Ti5Cu4 in I4/mmm
functional: r2SCAN
shear modulus: 61 GPa
Young's modulus: 159 GPa